Calculated properties

In2YKCl6 (R3), Tl-for-In substitution (site 2 of 2), 1 in 6
functional: r2SCAN+rVV10
remark: doubtful: it relaxed to a cell whose proportions differ from the given one's by over 8%
ΔE_sub: -0.54 eV

La8AsSe4S3 (R-3m), Y-for-La substitution (next to 3 S and 3 Se), 1 in 16
functional: r2SCAN+SOC
remark: doubtful: it includes the strain energy of another functional's geometry
ΔE_sub: 0.54 eV

Zr3Pd4 (R-3), In substituting for Pd (site 2 of 3), 1 in 16
functional: BEEF-vdW
ΔE_sub: 0.95 eV

Mg5Pd4Sn (P4/mmm), Ca substituting for Mg (site 3 of 3), 1 in 20
functional: PBEsol
ΔE_sub: -0.19 eV